We ran HSE06 hybrid DFT on tetragonal PtNi$_{5}$ (space group No. 123) and found that its net magnetization is 0.78 μ_B/atom.

When tetragonal Fe$_{2}$Ni$_{3}$Cu (space group No. 123) is calculated with GGA-PBEsol, the net magnetization is 1.10 μ_B/atom.

When monoclinic Cs$_{2}$KCr$_{3}$Te$_{6}$ (space group No. 12) is calculated with vdW-DF-cx, the net magnetization is 0.75 μ_B/atom.

We ran HSE06 hybrid DFT on a (110) slab of tetragonal Zr$_{2}$Ti$_{2}$CrN$_{5}$ (space group No. 107) (d$_{slab}$ = 4.4 Å) (remark: not the ground state) and found that its net magnetization is 0.36 μ_B/atom.

When tetragonal PdNi$_{4}$ (space group No. 139) is calculated with GGA-PBEsol, the net magnetization is 0.58 μ_B/atom.

When a (110) slab of triclinic FeN$_{4}$ (space group No. 2) (d$_{slab}$ = 7.1 Å) is calculated with r2SCAN meta-GGA, the net magnetization is 0.30 μ_B/atom.

When tetragonal FeCo$_{2}$Ni (space group No. 99) is calculated with GGA-PBEsol, the net magnetization is 1.58 μ_B/atom.

When KMoPO5Cl (space group P4/nmm) is calculated with r²SCAN+rVV10, the net magnetization is 0.11 μ_B/atom.

We ran HSE06 hybrid DFT on a (11$\bar{2}$0) slab of trigonal CoPt$_{2}$Ni$_{3}$ (space group No. 156) (d$_{slab}$ = 3.9 Å) and found that its net magnetization is 1.00 μ_B/atom.

When a (0001) slab of rhombohedral CaIrO$_{3}$ (space group No. 148) (d$_{slab}$ = 4.8 Å) is calculated with GGA-PBEsol, the net magnetization is 0.19 μ_B/atom.

We ran PBEsol+U+SOC on a (10$\bar{1}$0) thin film of PrCd$_{2}$ (thickness ≈ 9 Å, Li substituted for the outermost Cd) and found that its net magnetization is 0.84 μ_B/atom.

We ran r2SCAN meta-GGA on tetragonal MnCu$_{3}$In$_{4}$ (space group No. 139) (remark: doubtful) and found that its net magnetization is 0.38 μ_B/atom.

When hexagonal CrMoPt$_{6}$ (space group No. 187) is calculated with optB88-vdW, the net magnetization is 0.36 μ_B/atom.

When a (10$\bar{1}$0) slab of hexagonal Mn$_{5}$Rh (space group No. 189) (d$_{slab}$ = 7.5 Å) is calculated with GGA-PBEsol (remark: doubtful), the net magnetization is 1.07 μ_B/atom.

We ran HSE06 hybrid DFT on the (001) surface of TbZn3 (space group Pnma) (4.9 Å film) and found that its net magnetization is 1.76 μ_B/atom.

We ran WC on a (100) slab of tetragonal Cs$_{4}$RhO$_{4}$ (space group No. 87) (d$_{slab}$ = 8.6 Å) (remark: not the ground state) and found that its net magnetization is 0.33 μ_B/atom.

When monoclinic NiAu$_{2}$ (space group No. 12) is calculated with HSE06 hybrid DFT, the net magnetization is 0.31 μ_B/atom.

When a (11$\bar{2}$0) slab of trigonal BaFeTeO$_{6}$ (space group No. 149) (d$_{slab}$ = 5.1 Å) is calculated with r2SCAN meta-GGA (remark: doubtful), the net magnetization is 0.44 μ_B/atom.

When the (11-20) surface of Rh2Co3 (space group R-3m) (10.3 Å film) is calculated with optPBE-vdW, the net magnetization is 1.29 μ_B/atom.

When tetragonal FeIr$_{5}$In$_{4}$ (space group No. 123) is calculated with GGA-PBEsol, the net magnetization is 0.40 μ_B/atom.

When tetragonal GdScSi (space group No. 139) is calculated with GGA-PBEsol, the net magnetization is 2.61 μ_B/atom.

When the (110) surface of MnFe2PdNi2 (space group P4mm) (7.4 Å film) is calculated with GGA-PBEsol, the net magnetization is 1.86 μ_B/atom.

When a (110) slab of cubic TiIrCoSi (space group No. 216) (d$_{slab}$ = 8.3 Å) is calculated with HSE06 hybrid DFT (remark: not the ground state), the net magnetization is 0.29 μ_B/atom.

When a (100) slab of monoclinic Pd$_{2}$NiF$_{8}$ (space group No. 12) (d$_{slab}$ = 4.5 Å) is calculated with WC (remark: not the ground state; doubtful), the net magnetization is 0.13 μ_B/atom.

When a (101) slab of tetragonal Fe$_{2}$IrAl$_{3}$ (space group No. 123) (d$_{slab}$ = 11.0 Å) is calculated with DFT-LDA, the net magnetization is 0.33 μ_B/atom.

We ran GGA-PBEsol on RuCs$_2$F$_2$I$_4$ (space group I4/mmm) and found that its net magnetization is 0.22 μ_B/atom.

When a (110) slab of monoclinic Cr$_{3}$Rh$_{7}$ (space group No. 12) (d$_{slab}$ = 14.4 Å) is calculated with vdW-DF-cx (remark: not the ground state), the net magnetization is 0.48 μ_B/atom.

We ran HSE06 hybrid DFT on YFe4Si2 (space group P42/mnm) and found that its net magnetization is 1.44 μ_B/atom.

We ran GGA-PBEsol on tetragonal CrRh$_{2}$ (space group No. 141) and found that its net magnetization is 0.45 μ_B/atom.

We ran r2SCAN meta-GGA on a (100) slab of tetragonal FeRhNi$_{2}$ (space group No. 139) (d$_{slab}$ = 3.6 Å) and found that its net magnetization is 1.49 μ_B/atom.

When a (010) slab of double perovskite In$_{2}$MnNiO$_{6}$ (d$_{slab}$ = 5.3 Å) is calculated with GGA-PBEsol (remark: doubtful: two programs disagree under PBEsol), the net magnetization is 0.50 μ_B/atom.

We ran HSE06 hybrid DFT on a (11$\bar{2}$0) slab of rhombohedral RbRuF$_{6}$ (space group No. 166) (d$_{slab}$ = 3.9 Å) and found that its net magnetization is 0.38 μ_B/atom.